Computed values

chlorine interstitial in melt-quenched amorphous InGaZnO4 (3 K/ps), charge -1, as a chloride ion, with Cl bonded to Zn at 2.33 Å, Ga at 2.35 Å by r2SCAN meta-GGA (remark: a learned potential made the glass) => wavenumber of the highest harmonic normal mode of the defect in a frozen host 284 cm-1, Bader charge of that Cl -0.64 e